Computed values

[HSE06] LiLaO2 (P4/nmm): volume = 14.4 A^3/atom
[r2SCAN] Cd3Zn3STe5 (P1), Zn_{Cd} (q = 0) defect (site 1 of 3), supercell of 24 atoms: mean outward NN displacement Δr around the defect = -0.134 Å, largest displacement magnitude among host-lattice atoms = 0.170 Å